Calculated properties

Calculations on a •N≡Ga3 dangling bond with the N replaced by O, near the interface of Al2O3 on GaN(0001) (1.3 Å into the GaN from its (000-1) nitrogen-face interface with Al2O3 (interface 2)) with r²SCAN (remark: one site in one model; not checked against measurements) yield an energy of the passivation reaction with O2 and N2 molecules as atom reservoirs, Fermi level at the mid-gap of GaN, exothermic < 0 of -4.11 eV.